First-principles data

- a shorted capacitor of wurtzite Al0.67Sc0.33N (0001) between Ti-ended TiN(111) electrodes, 8 cation planes thick, ordered alloy with zigzag chains of the rarer cation, rock-salt TiN strained to fit the film, single domain, with 1/3 N added for each outermost cation at its top interface, polarized away from the top interface: HSE06 band edges on the r2SCAN+rVV10 line-up (remark: this method missed its lab check; the electrode is strained by up to 5.6%; an interface reacted; carriers spilled into the film in r2SCAN+rVV10, so barriers and fields reflect a pinned band edge, not the interface) n-type Schottky barrier with polarisation pointing away from the interface -0.04 eV, electron Schottky barrier height with polarization pointing toward the interface 2.15 eV, φ_Bp at the interface where P points from the electrode into the film 4.41 eV, φ_Bp at the interface where P points from the film into the electrode 2.22 eV
- oxygen vacancy (V_O) after addition of H and F, in the interfacial region of amorphous SiO2 on amorphous InGaZnO4 (model 2), z = 0.4 Å into amorphous SiO2, with z = 0 at interface 1: HSE (remark: one site in one model; one charge is only metastable; includes a wider rearrangement of the stack; its depth differs with its charge; this method missed its lab check) +2/0 trap level above the valence band edge of amorphous InGaZnO4 3.04 eV
- germanium (Ge), O–P complex (O_i–P_Ge), lowest-energy configuration for each charge state: DD-r2SCAN relaxation volume ΔV_rel of the +1 charge state, Fermi energy at the valence band edge 10.2 Å³, defect relaxation volume in charge state +1 at E_F = E_CBM 18.0 Å³, (dE_f/dε_∥)_min over orientations, (001) biaxial strain, tension positive, q = +1, E_F = E_VBM -67 meV/%, maximum dE_f/dε over defect orientations for biaxial tensile strain in the (001) plane, q = +1, E_F at the VBM -59 meV/%, rate of change of the formation energy with uniaxial-stress tensile strain along [110], q = +1, Fermi energy at the valence band edge, lowest value over orientations -82 meV/%, upper limit over orientations of the formation energy vs. tensile strain slope, uniaxial stress along [110], charge +1, Fermi energy at the valence band edge 16 meV/%
- OH-terminated amorphous SiO2 (4.1 OH nm⁻²), band of the rock of CH3 bonded to N (the lower in wavenumber of 2 such; 3 modes per cell) at the reacting site after the step O-H* + SiMe3(NMe2) → O-SiMe2(NMe2)* + CH4, simulation cell of 1.5 nm²: GGA-PBEsol (remark: such values missed their lab check in r2SCAN+rVV10; one small patch, and a learned potential made the glass; the product may have lower forms) harmonic band position averaged over modes with intensities as weights 1092 cm⁻¹
- amorphous Si3N4 with 4.3 NH2 and 4.3 NH per nm², reaction Ru(chd)(CO)3 → RuC9H8O3(NH2)* (in which the surface's Si-N bond parts, with what it took from the surface in brackets; Ru(chd)(CO)3 = tricarbonyl(1,3-cyclohexadiene)ruthenium) at a full inhibitor layer of acetylacetone (enol) (bound by Hacac + NH2* → C5H7O2* + NH3; 3.4 per nm²), less one molecule per cell,, 1.16 nm² cell: r2SCAN+rVV10 (remark: one patch of a glass that a learned potential made; the slab has a lower form) atoms-in-molecules (AIM) charge of the reacting Si atom at the transition state 3.07 e, atoms-in-molecules (AIM) charge of the reacting N atom at the transition state -1.37 e, atoms-in-molecules (AIM) charge of the reacting C atom at the transition state 1.02 e, atoms-in-molecules (AIM) charge of the reacting O atom at the transition state -1.41 e
- hydroxylated monoclinic HfO2(-111), with 2.3 terminal OH and 2.3 bridging OH per nm², surface Hf atom (bonded to 6 O, and to S of the adsorbate; 1.8 Å below the adsorbate-free surface's top heavy atom) beside intact adsorbed PhSH, coverage 0.76 per nm²: r2SCAN ΔSCF on r2SCAN+rVV10 geometries (remark: its lab check passed, but had no case like this; its calibration, in a metal, may not carry over; less sure for a transition metal in a compound) Hf 4f7/2 core-level binding energy (CLBE, from the surface's pre-adsorption vacuum level, aligned to one measured peak) 21.37 eV
- hydrogenated amorphous silicon nitride (SiN:H) with 20% H (modelled as Si44N62H26), one He atom, at one cell's bottleneck, in a ring of 6 Si and 6 N atoms, centred 1.3 Å from the nearest atom of the undisturbed glass, closest contact He to H 1.67 Å, at the transition state: r2SCAN+rVV10 (remark: the glass is a bond-switching model) highest harmonic normal-mode frequency of the gas species with the glass network fixed 750 cm⁻¹, harmonic wavenumber ν̃ of the 2nd highest guest mode in a rigid glass matrix 450 cm⁻¹
- gas-phase reaction Ta((CH3)3CN)(N(CH3)2)3 + NH3 → Ta((CH3)3CNH)(N(CH3)2)3(NH2): ωB97X-D3(BJ) molar reaction entropy Δ_rS at T = 298 K and p = 1 bar -158.5 J/(mol K), ΔZPE of reaction 10.3 kJ/mol
- F interstitial in amorphous In-Ga-O (In:Ga = 1:5), fluoride site in the -1 state, F–cation distances 2.00 Å (Ga) and 2.22 Å (In), E_F at the CB edge, ref. ½F2: DD-PBE0 (remark: a learned potential made the glass; not checked against measurements; one site in one model) formation energy of the defect in the -1 charge state -3.78 eV
- Si3H8* ⟶ SiH3SiH2SiH2* + H* at the Si-terminated (011) facet of PtSi (lattice constants b < a < c): harmonic transition-state theory on RPBE//rev-vdW-DF2 (remark: the reactant is unbound in this method, so this means little) log₁₀ of the forward rate constant k_f (s⁻¹) at 200 °C 7.7, log₁₀ of the forward rate constant k_f (s⁻¹) at 300 °C 8.4, log₁₀ of the forward rate constant k_f (s⁻¹) at 400 °C 8.9
- aqueous half-reaction [MoF(OH)3(H2O)2] + e⁻ ⇌ [MoF(OH)3(H2O)2]⁻: r2SCAN-D4/SMD//B3LYP-D4 with 12 explicit outer waters (remark: the method's mean absolute error on like measurements is 0.30 V) E°_red (vs. SHE) -0.56 V
- InGaZnO4 (amorphous, low density, 4.75 g/cm³), O atom (bonded to 1 In and 2 Ga at 1.85 to 2.12 Å), quenched, defect-free, sample ID 4: r2SCAN with semicore states (remark: such values missed their lab check; a learned potential made the glass) nuclear quadrupole coupling constant C_Q of ¹⁷O 5.50 MHz
- tantalum(III) nitride (TaN) in P-62m, No. 189, F interstitial migration, kick-out path with F replacing lattice N, fastest axis [001], F2 pressure of 1 bar, dilute limit, compound formation neglected: RPBE + harmonic transition-state theory on rescaled r2SCAN geometries and vibrations (remark: not checked against measurements; a lower path may have been missed; beyond the dilute limit, so only a formal value) log₁₀[Φ/(atoms m⁻¹ s⁻¹)] at 100 °C -32.6
- vacancy-compensated Ca-doped Pca2₁ Hf0.5Zr0.5O2, Ca on 3.12% of cation sites and vacancies on 1.56% of O sites, 0% biaxially strained (111) film, disorder represented by a single Zr16Hf15CaO63 SQS, concerted polarization flip along the tetragonal pathway: r2SCAN+rVV10 (remark: not checked against measurements) energy barrier for polarization reversal 49.5 meV per formula unit, reaction energy of polarization switching, E_final − E_initial, without dopant rearrangement 17.5 meV per formula unit, P_s = ΔP/2 along the c axis 48.8 μC/cm², P_s along the film normal 28.4 μC/cm²
- the gas-phase reaction AlI → Al + I: a collision-limit estimate on ωB97M(2)//PBE0-D3(BJ) with Lindemann falloff (remark: not checked against measurements) log₁₀ k_ub (s⁻¹), upper bound at T = 300 °C and p(N2) = 100 Pa -25.8
- nickel monoaluminide (NiAl) in Pm-3m, No. 221, Pt diffusion by exchange with a vacancy, Ni-site substitutional–vacancy pair, vacancy also on the Ni site: r²SCAN (remark: this method missed its lab check) Q at fixed vacancy concentration 2.95 eV
- amorphous In-Ga-Zn-O (In:Ga:Zn = 4:2:3), O atom (bonded to 2 In and 2 Zn; 3.38 Å from the defect) at interstitial H (charge -1; as H on metal; nearest metals In at 1.8 Å, In at 2.1 Å, Zn at 2.5 Å, Ga at 2.5 Å and Zn at 3.2 Å): LAK on r2SCAN geometries (remark: such values missed their lab check; a learned potential made the glass; usually not the lowest form at this charge) nuclear quadrupole coupling constant C_Q of ¹⁷O 3.44 MHz
- cobalt monosilicide (CoSi) in P213, No. 198, freestanding [100]-oriented nanowire, 0.78 nm in diameter,, modeled as a periodic Co10Si10 cell of 20 atoms: PBEsol on rescaled r2SCAN geometries (remark: functionals differ widely on its moments) N(E_F) 0.622 states/(eV atom)
- Al(C2H5)2Cl adsorbed on Al-terminated RuAl(100): r2SCAN+rVV10//rev-vdW-DF2 (remark: the same calculation in rev-vdW-DF2 missed its lab check on binding energies) Gibbs free energy change on adsorption (harmonic) at 200 °C and 10 Pa -0.65 eV, Gibbs free energy change on adsorption (harmonic) at 300 °C and 10 Pa -0.35 eV, Gibbs free energy change on adsorption (harmonic) at 400 °C and 10 Pa -0.05 eV
- amorphous Ga-Zn oxide (Ga:Zn = 2:1), Ga atom (bonded to 4 O at 1.83 to 1.89 Å), defect-free, quenched sample 2: LAK on r2SCAN geometries (remark: such values missed their lab check; a learned potential made the glass) C_Q(⁷¹Ga) -13.8 MHz
- polar orthorhombic (Pca21) Hf0.5Zr0.5O2 with Sc on 12.5% of the cation sites and compensating vacancies on 3.12% of the O sites, (111) film at -2% biaxial strain, one quasi-random Hf14Zr14Sc4O62 cell, single domain, axis 1 the long one and 3 along the polarization as counted from fluorite: LDA (remark: not checked against measurements; the polar phase is strongly distorted) elastic stiffness coefficient c11 (Voigt notation) 356 GPa, elastic stiffness coefficient c22 (Voigt notation) 444 GPa, elastic stiffness coefficient c33 (Voigt notation) 460 GPa, elastic stiffness coefficient c23 (Voigt notation) 158 GPa, elastic stiffness coefficient c13 (Voigt notation) 145 GPa, elastic stiffness coefficient c12 (Voigt notation) 172 GPa
- supported Al_2 cluster on bare InP(110): r2SCAN+rVV10 (remark: this method missed its lab check; reactions weren't searched for, so a lower one may exist) ΔE (surface-bond-breaking vs lowest-energy intact configuration) 0.00 eV
- a-Al2O3 on a-SiO2, Al atom (bonded to 4 O at 1.74 to 1.82 Å; 2.5 Å from the defect's centre; 0.1 Å into the amorphous Al2O3 from the interface) at interstitial H (charge +1; 1.9 Å into the amorphous SiO2 from the interface) in a stack: PBEsol ΔSCF on HSE06 geometries (remark: atoms' shifts narrowly missed their lab check; one small model of the interface; the frozen core made Al's shifts 12% off in test molecules) Al 2p core-level shift with respect to the mean binding energy in the interior of a-Al2O3 without the defect 1.70 eV, initial-state contribution to the Al 2p core-level shift relative to the mean line position inside defect-free amorphous Al2O3 1.48 eV, core-hole relaxation contribution to the Al 2p chemical shift vs. the defect-free a-Al2O3 interior average 0.22 eV
- clean molybdenum (110) surface, reaction [C4H7O]* + Mo(NtBu)2(NMe2)2 → NMe2* + [C4H7O]Mo(NtBu)2(NMe2)* (Mo(NtBu)2(NMe2)2 = bis(tert-butylimido)bis(dimethylamido)molybdenum) at a full inhibitor layer of butanal (bound by butanal → C4H7O* + ½ H2; 5.9 per nm²), less one molecule per cell,, supercell area of 1.54 nm²: rev-vdW-DF2//r2SCAN+rVV10 (remark: not checked against measurements; from a constrained structure, not a true saddle) transition-state energy relative to the separated reactants 5.24 eV, activation energy E_a referenced to the adsorbed state 5.88 eV